When the neutral point defect Va_O (site 3 of 3) in α-BiSeO3Cl (vs. pure elements, 24 atoms/cell) is calculated with GGA-PBEsol, the formation energy is 2.43 eV.
When a neutral Sn vacancy (site 4 of 4) in Sn8GeSi7 (space group P-4) (32-atom cell, from the pure elements) is calculated with rVV10 (remark: doubtful: it includes the strain energy of another functional's geometry), the formation energy is 0.63 eV.
We ran optPBE-vdW on a neutral Ag vacancy in Pd2AgCuIn (space group R3m) (35-atom cell, from the pure elements) (remark: doubtful: it includes the strain energy of another functional's geometry) and found that its formation energy is 1.00 eV.
When the neutral point defect Va_O in lithium gallium oxide (space group I-42d, #122) (vs. pure elements, 32 atoms/cell) is calculated with r2SCAN+rVV10 (remark: doubtful: it includes the strain energy of another functional's geometry), the formation energy is 4.65 eV.
When a neutral Sc-on-Pd antisite in ScPdP (space group P31m) (27-atom cell, from the pure elements) is calculated with GGA-PBEsol, the formation energy is 0.87 eV.
We ran PET-OMAD-S (machine-learned potential) on the neutral point defect Va_Ti (site 3 of 3) in Sn2Ti5 (space group C2/m, #12) (28-site supercell, μ_Sn at the Sn-rich limit) and found that its formation energy is 1.43 eV.
When the neutral point defect Va_Pt (site 1 of 5) in ordered PtSe1.4Te0.6 (space group P3m1, #156) (vs. pure elements, 45 atoms/cell) is calculated with SevenNet-l3i5 (machine-learned potential) (remark: doubtful: it includes the strain energy of another functional's geometry), the formation energy is 1.24 eV.
We ran GGA-PBEsol on a neutral Ni vacancy in CaNiCuSi2 (space group I-4m2) (25-atom cell, from the pure elements) and found that its formation energy is 1.80 eV.
We ran r2SCAN+SOC on the neutral point defect C_Ge (site 3 of 6) in Ge6Si5C3 (space group Cm, #8) (vs. pure elements, 28 atoms/cell) (remark: doubtful: it includes the strain energy of another functional's geometry) and found that its formation energy is 1.53 eV.
When the neutral point defect Sc_Zn in VZnScO4 (space group Imma, #74) (vs. pure elements, 28 atoms/cell) is calculated with r²SCAN (remark: doubtful: the reference from which the result counts may be unsound), the formation energy is -4.20 eV.
We ran MACE-MPA-0+D3(BJ) (machine-learned potential) on the neutral point defect Va_Cd (site 6 of 7) in ordered Cd0.875Zn0.125Se0.625Te0.375 (space group P3m1, #156) (vs. pure elements, 48 atoms/cell) and found that its formation energy is 1.72 eV.
We ran r2SCAN+rVV10 on the neutral point defect Sc_Ti in TiScN (space group Pnma, #62) (vs. pure elements, 24 atoms/cell) and found that its formation energy is 0.08 eV.
When the neutral point defect Va_Si (site 6 of 6) in Si3GeSn2 (space group P3m1, #156) (vs. pure elements, 36 atoms/cell) is calculated with GGA-PBEsol (remark: doubtful: a label or description may not fit the structure that was computed), the formation energy is 1.06 eV.
When the neutral point defect Va_O in GaZr3O (space group Cmcm, #63) (vs. pure elements, 30 atoms/cell) is calculated with MS-PBEl (remark: doubtful: it includes the strain energy of another functional's geometry), the formation energy is 5.56 eV.
When the neutral point defect Va_Al in cesium aluminum chloride (space group Pnma, #62) (vs. pure elements, 24 atoms/cell) is calculated with HSE (remark: doubtful: the cell, or its vacuum, may be too small for this result), the formation energy is 8.28 eV.
When the neutral point defect Zn_i in ordered Cd0.375Zn0.625S0.5Se0.5 (space group P3m1, #156) (vs. pure elements, 48 atoms/cell) is calculated with HSE (remark: doubtful: it includes the strain energy of another functional's geometry), the formation energy is 2.19 eV.